DFT results

Task: estimate the HSE06 result for Cs4ZnCd3As4 (space group I-42m).
Answer: heat of formation -0.48 eV atom⁻¹

Task: estimate the PET-MAD-S 1.6 (machine-learned potential) result for ordered Mg0.8Cd0.2Te (space group R3m).
Answer: heat of formation -0.98 eV atom⁻¹

Q: What does MACE-MPA-0 (machine-learned potential) give for LaB2C6 (space group P6/mmm)?
A: The heat of formation is -0.25 eV atom⁻¹.

Task: estimate the r²SCAN+D3(BJ)-ATM result for Ca3Ag2F8 (space group P2/m).
Answer: heat of formation -3.19 eV atom⁻¹

Task: estimate the PBEsol result for TiCo6Al5 (space group Cmmm).
Answer: heat of formation -0.62 eV atom⁻¹

Task: estimate the PBEsol result for TlCdSbCl6 (space group P312).
Answer: heat of formation -1.00 eV atom⁻¹

Task: estimate the LDA result for Cr3Rh4 (space group I4/mmm) (remark: doubtful: it includes the strain energy of another functional's geometry).
Answer: heat of formation -0.02 eV atom⁻¹

Q: What does PBEsol give for GaAlSTe2 (space group Cc)?
A: The heat of formation is -0.49 eV atom⁻¹.

Task: estimate the r²SCAN+SOC result for RaPo (space group Fm-3m) (remark: doubtful: it includes the strain energy of another functional's geometry).
Answer: heat of formation -1.65 eV atom⁻¹

Task: estimate the MACE-MPA-0 (machine-learned potential) result for BaAg3Sb2 (space group C2/m).
Answer: heat of formation -0.40 eV atom⁻¹

Q: What does PBEsol give for LiBaBi (space group P63/mmc)?
A: The heat of formation is -0.88 eV atom⁻¹.

Task: estimate the optB86b-vdW result for Zn2Sn2BiAsSb2 (space group P1) (remark: doubtful: it includes the strain energy of another functional's geometry).
Answer: heat of formation -0.01 eV atom⁻¹